DFT results

Crystal	Space group	System	Theory	Work function [eV]
AgAs2CuMg2	P-4m2, tetragonal	(001)-oriented surface, 6.6 Å film	PBE	3.58
rutile-type chromium(IV) oxide	-	(100)-oriented surface, 4.4 Å film	PBEsol	5.74